Computed values

We ran DFT (PBEsol) on Fe2 Ga1 V1 (space group P4/mmm, no. 123) and found that its elastic stiffness constant C13 is 176.5 GPa, its elastic stiffness constant C33 is 376.4 GPa, its elastic stiffness constant C44 is 142.9 GPa, its Hill-averaged Poisson ratio is 0.277, its longitudinal wave velocity of the polycrystalline aggregate is 6.938 km/s and its polycrystalline transverse sound velocity is 3.851 km/s.
We ran DFT (PBEsol) on RbBeP (space group P-6m2) and found that its elastic stiffness constant C13 is 8.16 GPa, its elastic stiffness constant C33 is 85.75 GPa, its elastic stiffness constant C44 is 20.56 GPa, its Hill-averaged Poisson ratio is 0.205, its longitudinal wave velocity of the polycrystalline aggregate is 5.368 km/s and its polycrystalline transverse sound velocity is 3.270 km/s.
We ran DFT (r2SCAN) on Au1 In1 Pd2 (space group P4/mmm, no. 123) and found that its elastic stiffness constant C13 is 130.3 GPa, its elastic stiffness constant C33 is 206.0 GPa, its elastic stiffness constant C44 is 75.41 GPa, its Hill-averaged Poisson ratio is 0.336, its longitudinal wave velocity of the polycrystalline aggregate is 4.188 km/s and its polycrystalline transverse sound velocity is 2.083 km/s.
When Mg1 Sc2 Te4 (space group R-3m, no. 166) is calculated with rVV10, the elastic stiffness constant C13 is 16.94 GPa, the elastic stiffness constant C33 is 52.93 GPa, the elastic stiffness constant C44 is 14.39 GPa and the Hill-averaged Poisson ratio is 0.254.